Simulation summary

Task: estimate the r2SCAN with semicore states result for a Ga atom (bonded to 5 O at 1.89 to 2.14 Å) in a-InGaZnO₄ (low density, 5.53 g/cc) (non-defective cell, melt-quench realization 3) (remark: such values missed their lab check; a learned potential made the glass).
Answer: C_Q(⁷¹Ga) 12.6 MHz